Task: estimate the DFT-r2SCAN result for the CaCuBi(110) surface (space group F4̄3m, #216) (11.6 Å thick film).
Answer: workfunction 3.38 eV

Q: What does DFT-r2SCAN give for a neutral mercury antisite on the zinc site (Hg_Zn) (next to 3 S and 1 Se) in HgZn₂SSe₂ (space group P3m1, #156) (24-atom supercell, referenced to the pure elements)?
A: The formation enthalpy is 1.22 eV.

Task: estimate the DFT-HSE06 result for a neutral rhodium antisite on the silicon site (Rh_Si) (5-fold site) in MgLa₂Rh₄Si₃ (space group P4̄m2, #115) (30-atom supercell, referenced to the pure elements) (remark: doubtful: it includes the strain energy of another functional's geometry).
Answer: formation enthalpy 2.08 eV

Task: estimate the TPSSh result for RbNaLiAsCl₆ (space group R3, #146) (remark: doubtful: it includes the strain energy of another functional's geometry).
Answer: alloy formation enthalpy from the R3̄ parent compounds RbLi₂AsCl₆ and RbNa₂AsCl₆ 5.693 meV per atom

Task: estimate the MACE-MPA-0 (machine-learned potential) result for the neutral oxygen interstitial (Oᵢ) in ScCuZrSe₄ (space group Imma, #74) (28-atom supercell, referenced to the pure elements).
Answer: formation enthalpy -1.44 eV

Task: estimate the r²SCAN+rVV10 result for Nb₄WMo₃ (space group P4/mmm, #123).
Answer: D(E) averaged from about 0.4 eV below to about 0.4 eV above E_F 0.678 states/eV per atom

Task: estimate the DFT-HSE06 result for the (010) surface of GeSiCSn (space group Pmm2) (16.9 Å film).
Answer: calculated bandgap energy 0.00 eV

Task: estimate the DFT-r2SCAN result for the Sc₃CP(110) surface (space group Cmcm, #63) (6.6 Å thick film).
Answer: average nearest-neighbor distance 2.247 Å, distance between the top and bottom atomic planes of the slab 5.537 Å and minimum distance between any two atoms 2.091 Å

Q: What does DFT-HSE06 give for Ga₆P₅As (space group C2, #5)?
A: The cell parameter a is 12.30 Å, the b lattice parameter is 5.500 Å, the c-axis length is 7.779 Å, the mass density is 4.312 g/cm^3, the average nearest-neighbor distance is 2.372 Å and the ∠(a, c) of the conventional cell is 108.4 °.

Q: What does vdW-DF-cx give for a neutral hafnium-site vacancy (V_Hf) in HfZr₂Pd (space group P4/mmm, #123) (32-atom supercell, referenced to the pure elements) (remark: doubtful: it includes the strain energy of another functional's geometry)?
A: The formation enthalpy is 3.26 eV.

Task: estimate the DFT-r2SCAN result for Zr substituting for In in In2Si2O7 (space group C2/m) (1 in 8).
Answer: energy of substitution -3.31 eV

Q: What does DFT-r2SCAN give for a neutral germanium-site vacancy (V_Ge) (site 4 of 7) in Sn₅Si₂Ge₇ (space group R3m, #160) (42-atom supercell, referenced to the pure elements)?
A: The formation enthalpy is 1.30 eV.

Task: estimate the SCAN+rVV10 result for Ga₅PAs₃Sb (space group Imm2, #44).
Answer: directional harmonic mean hole mass ⟨1/m_h*⟩⁻¹ 0.086 mₑ

Task: estimate the N12 result for a neutral N-on-P antisite in In5NP4 (space group I-4) (30-atom cell, from the pure elements) (remark: doubtful: it includes the strain energy of another functional's geometry).
Answer: formation enthalpy 1.74 eV

Task: estimate the DFT-HSE06 result for the PbSnS₂(010) surface (space group C2/m, #12) (4.1 Å thick film).
Answer: VBM depth below vacuum 5.22 eV

Task: estimate the HISS result for the ZnMoN₂(112̄0) surface (space group P6₃/mmc, #194) (5.8 Å thick film).
Answer: calculated E_g^dir 1.094 eV